isolated slab of 8 cation layers cleaved from bulk Fm-3m fluorite CeO2 parallel to (110), after adsorption of 6 H2O per 42 Å² on each of the two surfaces
functional: r²SCAN+rVV10
remark: not checked against measurements; some molecules are loosely bound and turn easily; sensitive to the arrangement of H
abs(E_vac(top face) − E_vac(bottom face)): 0.00 eV
IE shift vs. bare film (from bulk Ev, avg. of both faces): 1.53 eV

free-standing (010) slab of monoclinic (P21/c) ZrO2 with 6 cation layers, after adsorption of 3 H2O per 27 Å² on each of the two surfaces
functional: r²SCAN on r²SCAN+rVV10 geometries
remark: not checked against measurements; some molecules are loosely bound and turn easily; sensitive to the arrangement of H
abs(E_vac(top face) − E_vac(bottom face)): 0.02 eV

I41/amd TiO2 (anatase) as a freestanding (101) slab 4 cation layers thick, 2×1 in-plane cell, uptake of 1 NH3 per face per 39 Å²
functional: r²SCAN on r²SCAN+rVV10 geometries
remark: not checked against measurements; sensitive to the arrangement of H
abs(E_vac(top face) − E_vac(bottom face)): 0.03 eV

vacuum-separated Hf0.5Zr0.5O2 (100) slab containing 6 cation planes and constructed from the antipolar orthorhombic structure (space group Pbca), indexed with a = 10.0 Å, b = 5.2 Å, c = 5.1 Å, Hf and Zr on alternating planes, each surface with 1 NH in place of O per 27 Å²
functional: PBEsol on r²SCAN+rVV10 geometries
remark: not checked against measurements; sensitive to the arrangement of H
abs(E_vac(top face) − E_vac(bottom face)): 0.00 eV

a free-standing (001) film of 8 cation layers cut from monoclinic (P21/c) HfO2, with 2 H2O taken up on each face per 26 Å² cell
functional: r²SCAN+rVV10
remark: not checked against measurements; sensitive to the arrangement of H
abs(E_vac(top face) − E_vac(bottom face)): 0.00 eV
IE shift vs. bare film (from bulk Ev, avg. of both faces): -1.46 eV

free-standing α-Al2O3 in the corundum structure (R-3c, (01-12) slab, thickness = 8 cation layers), planes indexed using lattice constants 4.8, 4.8, 13.0 Å, after adsorption of 2 HF on each face of the 24 Å² cell
functional: PBEsol on r²SCAN+rVV10 geometries
remark: not checked against measurements; sensitive to the arrangement of H
abs(E_vac(top face) − E_vac(bottom face)): 0.00 eV

free-standing rock-salt (Fm-3m) MgO(110) slab with 10 cation layers, 2×2 in-plane cell, uptake of 2 NH3 per face per 50 Å²
functional: PBEsol on r²SCAN+rVV10 geometries
remark: not checked against measurements; sensitive to the arrangement of H
abs(E_vac(top face) − E_vac(bottom face)): 0.01 eV

(001)-oriented freestanding β-Ga2O3 (C2/m) film 6 cation layers thick, indexing cell 12.2 × 3.0 × 5.8 Å, surface cell 2×1, NH3 coverage per face: 1 per 37 Å²
functional: LDA on r²SCAN+rVV10 geometries
remark: not checked against measurements; sensitive to the arrangement of H
abs(E_vac(top face) − E_vac(bottom face)): 0.00 eV